Relaxed structures from a DFT study of Sn at the coincidence interface of Rh(111) with β-Si3N4(0001)

They can include metastable forms and reference structures, such as a clean host or a free molecule. Learned potentials proposed many of the starting structures, and made any amorphous part.

A slab (N96Rh125Si72Sn), relaxed in r2SCAN with the first 67 atoms held:
294
Lattice="13.4368 0 0 -6.7184 11.6366 0 0 0 34" pbc="T T F"
N 11.208 1.063 15.329
N 2.041 1.396 15.323
N 6.912 1.42 15.329
N 4.489 4.951 15.323
N 0.187 5.293 15.323
N 8.804 5.268 15.328
N -2.246 8.872 15.328
N 6.876 9.137 15.328
N 2.033 9.157 15.329
Si 5.164 1.599 15.392
Si -1.199 2.487 15.392
Si 9.484 3.669 15.429
Si -1.53 5.523 15.445
Si 5.546 6.323 15.445
Si 2.751 7.554 15.392
Si 5.152 9.348 15.429
Si -1.201 10.26 15.429
Si -4.018 11.432 15.445
N -2.229 3.907 15.501
N 4.496 7.736 15.501
N -2.269 11.634 15.501
N 2.239 3.88 16.629
N 8.957 0.001 16.717
Si 1.521 2.249 16.732
N -0.155 2.424 16.71
N 4.697 2.535 16.71
Si 4.01 4.074 16.732
Si 1.185 5.317 16.732
N 2.175 6.682 16.71
N -4.48 7.759 16.713
Si 10.708 0.245 16.761
Si 7.87 1.396 16.761
N 9.006 2.753 16.848
Si 8.342 6.039 16.802
N 6.59 6.101 16.846
N -1.86 6.539 16.846
Si -2.683 8.087 16.802
Si 7.775 9.151 16.802
Si 1.574 9.999 16.761
N 4.597 10.22 16.848
N -0.169 10.304 16.848
N -4.733 10.638 16.846
Rh 6.217 4.757 18.527
Rh -0.51 6.887 18.527
Rh -5.709 11.633 18.527
Rh 10.272 2.327 18.563
Rh 8.904 4.658 18.646
Rh -1.767 9.263 18.646
Rh 3.595 9.336 18.563
Rh 6.298 9.356 18.646
Rh -0.433 11.614 18.563
Rh -0.466 2.344 18.696
Rh 4.921 2.306 18.696
Rh 2.261 6.99 18.696
Rh 3.647 0.03 18.823
Rh 8.957 0.001 18.842
Rh 11.728 0.05 18.779
Rh 7.529 2.376 18.779
Rh -1.799 4.586 18.823
Rh -3.114 6.835 18.813
Rh 4.869 7.025 18.823
Rh 7.474 7.038 18.813
Rh 0.896 9.214 18.779
Rh -4.362 9.404 18.813
Rh 2.267 2.317 18.878
Rh 0.871 4.637 18.878
Rh 3.578 4.686 18.878
Sn 12.326 0.065 5.289
N 11.201 3.854 6.494
N 4.496 7.819 6.491
N -2.232 11.633 6.502
N 2.012 1.393 6.707
N 6.946 1.421 6.697
N 4.487 4.971 6.719
N 0.217 5.265 6.697
N 8.753 5.293 6.719
N -2.252 8.793 6.695
N 2.007 9.191 6.697
N 6.956 9.292 6.722
N 11.185 1.023 6.808
Si -1.275 2.385 6.771
Si 5.32 9.411 6.751
Si 5.364 1.445 6.946
Si -1.365 5.304 6.946
Si 2.815 7.825 6.939
Si -1.431 10.142 6.948
Si 2.803 0.024 6.974
Si 9.524 3.912 6.967
Si 5.285 6.343 6.962
Si 7.913 1.424 8.074
Si 1.538 2.277 8.068
N -0.229 2.475 8.14
N 2.25 3.88 8.082
Si 3.992 4.085 8.059
Si 1.217 5.298 8.052
Si 8.247 6.159 8.072
N 2.29 6.722 8.144
N -4.478 7.758 8.093
Si -2.739 7.938 8.063
Si 7.926 9.177 8.081
Si 1.507 10.022 8.068
N 2.2 11.631 8.115
Si 10.639 0.151 8.176
N 4.667 2.427 8.152
N 9.025 2.812 8.171
N -2.047 6.297 8.158
N 6.49 6.418 8.172
N 4.653 10.196 8.178
N -0.251 10.26 8.168
N -4.405 10.579 8.192
N 4.481 0.006 9.577
N 11.203 1.012 9.608
N 1.976 1.419 9.586
N 6.957 1.48 9.588
Si 5.209 1.621 9.629
Si -1.211 2.442 9.598
Si 9.44 3.708 9.639
N -2.236 3.886 9.561
N 4.515 4.878 9.586
N 0.249 5.348 9.575
N 8.683 5.292 9.591
Si -1.5 5.497 9.632
Si 5.512 6.325 9.638
Si 2.713 7.585 9.622
N 4.473 7.755 9.571
N -2.211 8.75 9.585
N 1.956 9.171 9.584
N 6.961 9.223 9.591
Si 5.212 9.367 9.608
Si -1.216 10.194 9.639
Si -3.999 11.467 9.652
N 8.957 -0.001 11.038
Si 10.704 0.18 11.047
Si 7.925 1.422 11.028
Si 1.525 2.276 11.023
N -0.231 2.452 11.035
N 2.239 3.881 11.033
Si 3.986 4.071 11.024
Si 1.205 5.3 11.021
Si 8.246 6.153 11.033
N 2.235 6.727 11.048
N -4.479 7.757 11.041
Si -2.735 7.944 11.029
Si 7.92 9.175 11.033
Si 1.523 10.031 11.026
N 4.704 2.461 11.053
N 8.959 2.849 11.065
N -2.008 6.339 11.062
N 6.494 6.334 11.069
N -0.23 10.213 11.064
N 4.71 10.211 11.056
N -4.483 10.604 11.074
N 4.474 0 12.519
N 11.217 1.024 12.481
N 1.992 1.409 12.472
N 6.942 1.445 12.473
Si 5.188 1.608 12.496
Si -1.203 2.463 12.487
Si 9.452 3.694 12.514
N -2.24 3.884 12.514
N 4.501 4.906 12.473
N 0.221 5.326 12.469
N 8.72 5.291 12.48
Si -1.529 5.494 12.517
Si 5.521 6.338 12.52
Si 2.732 7.57 12.493
N 4.481 7.756 12.518
N -2.224 8.786 12.478
N 1.995 9.17 12.472
N 6.939 9.197 12.481
Si 5.189 9.363 12.507
Si -1.207 10.22 12.513
Si -3.995 11.447 12.524
N 8.957 0 13.941
Si 10.707 0.182 13.916
Si 7.924 1.423 13.912
Si 1.522 2.27 13.908
N -0.227 2.455 13.921
N 4.707 2.459 13.925
N 2.239 3.88 13.926
Si 3.991 4.067 13.908
Si 1.201 5.305 13.906
Si 8.258 6.146 13.924
N 2.235 6.729 13.923
N -4.479 7.759 13.947
Si -2.733 7.96 13.923
Si 7.909 9.17 13.924
Si 1.523 10.031 13.911
N 8.963 2.843 13.956
N 6.509 6.319 13.964
N -2.008 6.358 13.962
N -0.225 10.221 13.956
N 4.698 10.211 13.955
N -4.503 10.599 13.966
Rh 11.618 1.544 20.849
Rh 2.249 8.555 20.85
Rh 0.89 1.524 20.922
Rh 6.285 1.526 20.851
Rh 4.947 3.884 20.922
Rh 0.877 6.217 20.921
Rh 8.921 6.185 20.914
Rh -3.104 8.508 20.913
Rh 4.916 8.554 20.949
Rh 7.617 8.568 20.913
Rh 3.631 1.539 20.979
Rh 8.952 1.555 20.958
Rh -0.479 3.837 20.979
Rh 2.238 3.872 21.032
Rh 7.598 3.89 20.963
Rh 10.287 3.852 20.952
Rh -1.786 6.183 20.962
Rh 3.564 6.248 20.979
Rh 6.25 6.204 20.963
Rh -0.454 8.507 20.964
Rh 0.889 10.848 20.957
Rh -4.467 10.872 20.963
Rh -1.767 10.854 20.953
Rh 3.593 10.856 20.961
Rh 6.292 10.862 20.966
Rh -0.441 0.77 23.133
Rh 2.244 0.772 23.149
Rh 4.942 0.771 23.141
Rh 7.616 0.774 23.129
Rh 10.303 0.766 23.128
Rh 6.266 3.103 23.134
Rh 8.947 3.103 23.144
Rh 11.637 3.082 23.143
Rh -0.449 5.419 23.149
Rh 4.921 5.427 23.149
Rh 10.289 5.415 23.131
Rh 0.89 7.745 23.134
Rh 3.574 7.766 23.14
Rh 6.268 7.767 23.129
Rh 8.957 7.751 23.093
Rh -3.122 10.073 23.131
Rh -0.45 10.066 23.144
Rh 2.233 10.078 23.129
Rh 4.938 10.085 23.145
Rh 0.886 3.098 23.166
Rh 3.585 3.089 23.167
Rh 2.244 5.432 23.165
Rh 7.595 5.433 23.152
Rh -1.791 7.732 23.152
Rh -5.806 10.089 23.155
Rh -0.458 2.317 25.312
Rh 2.241 2.32 25.339
Rh 4.934 2.314 25.312
Rh 7.61 2.315 25.324
Rh 10.294 2.317 25.305
Rh -1.799 4.642 25.324
Rh 0.894 4.645 25.338
Rh 3.58 4.649 25.337
Rh 6.268 4.642 25.323
Rh 8.953 4.647 25.319
Rh -3.144 6.971 25.298
Rh -0.443 6.975 25.323
Rh 2.241 6.985 25.311
Rh 4.924 6.982 25.324
Rh 7.614 6.984 25.298
Rh -4.472 9.297 25.3
Rh -1.79 9.299 25.32
Rh 0.9 9.303 25.324
Rh 3.583 9.309 25.304
Rh 6.271 9.304 25.32
Rh -5.828 11.633 25.324
Rh -3.129 11.626 25.325
Rh -0.444 11.626 25.304
Rh 2.239 11.628 25.312
Rh 4.924 11.634 25.324
Rh 0.894 1.546 27.476
Rh 3.587 1.543 27.479
Rh 6.271 1.542 27.472
Rh 8.954 1.544 27.47
Rh 11.64 1.55 27.472
Rh -0.455 3.872 27.481
Rh 2.239 3.875 27.493
Rh 4.926 3.874 27.475
Rh 7.612 3.876 27.478
Rh 10.298 3.876 27.476
Rh -1.791 6.204 27.46
Rh 0.896 6.204 27.474
Rh 3.584 6.207 27.479
Rh 6.272 6.201 27.46
Rh 8.956 6.205 27.46
Rh -3.139 8.527 27.462
Rh -0.449 8.527 27.479
Rh 2.242 8.531 27.471
Rh 4.927 8.531 27.476
Rh 7.617 8.527 27.463
Rh -4.483 10.857 27.462
Rh -1.791 10.855 27.476
Rh 0.899 10.857 27.471
Rh 3.581 10.861 27.472
Rh 6.271 10.858 27.478
